r2SCAN gives Hf7Pd35Te12 (space group No. 65) a net magnetic moment μ of 0.00 Bohr magnetons per atom.